Simulation summary

diamond cubic silicon, Ni–N complex (Ni_i–N_Si), defect charge +1, Cs point symmetry by PBEsol at r2SCAN's lattice (remark: the structure may be metastable in r2SCAN; further local modes may be missing) => average N–Si bond length (3 bonds of the defect N, 64-site supercell, single k-point) 1.914 Å